DFT results

Q: What does r²SCAN give for AgAuIn5Pd5 (space group Cm, No. 8) (biaxial ε∥ = +1%, (100) plane)?
A: The a is 9.556 angstrom, the unit-cell edge length b is 5.701 angstrom, the lattice constant c is 9.161 angstrom, the calculated density is 9.390 g/cc, the average nearest-neighbor distance is 2.765 angstrom and the minimum first-shell distance around Pd is 2.744 angstrom.

Q: What does LC-ωPBE give for Al4As5Ga2P (space group P3m1, No. 156)?
A: The cell volume per atom is 21.6 A^3/atom.

Q: What does TASK give for Co4Ga3InLa2 (space group P-4m2, No. 115) (uniaxial strain ∥ [001]: -0.5%)?
A: The DOS within ~0.2 eV of EF is 0.570 states/eV per atom.

Task: estimate the SevenNet-0 (machine-learned potential) result for Al3As4Ga4P3 (space group Imm2, No. 44).
Answer: cell volume per atom 22.4 A^3/atom

Q: What does HSE06 give for Al5AuMoTi (space group Pmm2, No. 25) (remark: without LO-TO splitting)?
A: The ω_max(Γ) is 384 cm⁻¹.

Q: What does PBEsol give for Ba2Fe2N3Na (space group C2/c, No. 15)?
A: The largest on-site spin moment is 1.803 μ_B.

Q: What does HSEsol give for Zn4NiCuGa2 (space group P4/mmm) (remark: doubtful)?
A: The DOS within ~0.2 eV of EF is 0.216 states/eV per atom.

Task: estimate the PBEsol result for O4SeSr5 (space group C2/m, No. 12).
Answer: formation energy per atom -2.56 eV/atom

Task: estimate the PBEsol result for NiTa3W2 (space group Cm, No. 8).
Answer: cell volume per atom 16.0 A^3/atom

Task: estimate the rev-vdW-DF2 result for PtS10Sn2V2 (space group P-3m1, No. 164).
Answer: magnetic moment per atom 0.14 μ_B/atom

Q: What does PBEsol give for InGa3N2As2 (space group R3m) (at 8 GPa)?
A: The calculated band gap Eg is 0.00 eV.

Task: estimate the PBEsol result for AgCuZn4 (space group C2/m, No. 12) (biaxial ε∥ = -4.5%, (100) plane).
Answer: calculated band gap Eg 0.00 eV

Q: What does r²SCAN give for CdLa2O2PdSb2 (space group P-4m2, No. 115)?
A: The formation energy per atom is -1.97 eV/atom.

Q: What does AM05 give for Cd3Y4Fe2 (space group P2/m) (spins ferromagnetic)?
A: The DOS within ~0.4 eV of EF is 0.924 states/eV per atom, the spin polarization near EF is -22.18 % and the largest on-site spin moment is 1.489 μ_B.

Q: What does r²SCAN give for Hf2Mo3Nb (space group R-3m, No. 166) (biaxial ε∥ = -2%, (0001) plane)?
A: The strain along the (0001) plane normal is 1.920 %.

Task: estimate the PET-MAD-S 1.6 (machine-learned potential) result for In5N2PAs2 (space group Imm2).
Answer: compression modulus 76 GPa

Q: What does GFN1-xTB (tight binding) give for CSi2Sn9 (space group P3m1, No. 156) (uniaxial strain ∥ [1-100]: -0.8%)?
A: The elastic strain energy is -0.379 meV/atom and the uniaxial stress (tension positive) is -0.009 GPa.

Task: estimate the r²SCAN result for IrNaS2 (space group P-3m1, No. 164).
Answer: elastic tensor component C13 40.47 GPa, elastic tensor component C33 102.3 GPa, elastic tensor component C44 31.26 GPa, polycrystalline Poisson's ratio ν (Hill average) 0.266, longitudinal sound speed in the polycrystalline material 4.656 km s⁻¹ and polycrystalline shear wave velocity 2.629 km s⁻¹

Task: estimate the PET-OMat-S (machine-learned potential) result for WTa5Al2 (space group P-4m2).
Answer: lowest optical phonon frequency at Γ (imaginary shown as negative) 80.64 cm⁻¹

Q: What does HSE06 give for IrO6Sr3 (space group Fm-3m, No. 225) (cell parameters taken from Ba3IrO6)?
A: The largest on-site spin moment is 1.762 μ_B.

Task: estimate the PBEsol result for Fe2PdPtTe8 (space group C2/m, No. 12) (biaxial ε∥ = +1%, (001) plane).
Answer: cell volume per atom 23.5 A^3/atom

Q: What does r²SCAN+D3(BJ) give for W2TiS2Se2Te2 (space group P3m1)?
A: The calculated density is 7.563 g/cc, the average nearest-neighbor distance is 2.580 angstrom, the a is 3.306 angstrom, the lattice constant c is 20.72 angstrom and the ⟨dNN⟩ (Ti site, 6-fold coordination) is 2.773 angstrom.

Q: What does r²SCAN give for GeIrTi (space group P-6m2, No. 187)?
A: The formation energy per atom is -0.75 eV/atom.

Q: What does LDA give for C6N4 (space group P-43m, No. 215) (remark: doubtful: it includes the strain energy of another functional's geometry)?
A: The energy relative to the P21/c phase is -608.6 meV/atom.